DFT results

compound  theory  remark  log10 k_des(200 °C) in s⁻¹  log10 k_des(300 °C) in s⁻¹  log10 k_des(400 °C) in s⁻¹
Al(CH2CHCH2)(CH3)2 surface species on a NiAl(100) slab with aluminum termination  detailed balance with unit sticking on optB88-vdW//rev-vdW-DF2  the same calculation in rev-vdW-DF2 missed its lab check on binding energies  -9.7  -4.6  -1.1